r²SCAN+SOC run on Pd12Zr3Mg in No. 123, neutral magnesium on the palladium site (Mg_Pd) (site 3 of 5), 32-atom cell finished: mean density of states in a window of roughly ±0.4 eV centred on EF = 0.173 states/eV per atom
r²SCAN run on SnTiZr in No. 139 (remark: doubtful) finished: C44 = 54.15 GPa, max. atomic spin moment ms = 0.979 Bohr magnetons, polycrystalline Poisson's ratio ν (Hill average) = 0.292
HISS run on CoScP(010) in No. 62, 9.3 Å film finished: work function Φ = 3.83 eV
r²SCAN+SOC run on SnAuPd3(001) in No. 15, 9.2 Å film (remark: doubtful: it includes the strain energy of another functional's geometry) finished: E_surf = 1.12 J/m^2
HSE06 run on Pt2SnTiSe8 in No. 2 finished: mean density of states in a window of roughly ±0.4 eV centred on EF = 0.146 states/eV per atom
r²SCAN+D3(BJ) run on α-VNaO3(110) in No. 15, 13.8 Å film finished: E_surf = 0.48 J/m^2
r²SCAN run on La3GeS2 in P-3m1, (11-20) surface, 8.5 Å film finished: E_surf = 1.10 J/m^2
rVV10 run on Sn4ZrS10 in No. 12 finished: lowest optical phonon frequency at Γ (imaginary shown as negative) = 34.36 cm-1
HSE06 run on Y2CaSe4 in No. 10, bismuth incorporated on the selenium sublattice (Bi_Se) (4-fold site), 1 in 16 finished: length of lattice vector a = 7.099 angstrom, lattice constant b = 4.113 angstrom, unit-cell edge length c = 7.296 angstrom, avg. dopant–NN distance (4 neighbors) = 3.192 angstrom, relative change in volume per atom = 1.312 %
vdW-DF-C09 run on SnPd2Pt2, slab model of the (100) surface, about 9 Å thick ({100} on the underlying tetragonal axes), with Cu for the outermost Pd finished: mean density of states in a window of roughly ±0.2 eV centred on EF = 0.496 states/eV per atom
TASK run on LiUO3 in R3c finished: max. atomic spin moment ms = 1.155 Bohr magnetons
rev-vdW-DF2 run on Mo2VSe6 in Cm finished: mean density of states in a window of roughly ±0.4 eV centred on EF = 0.428 states/eV per atom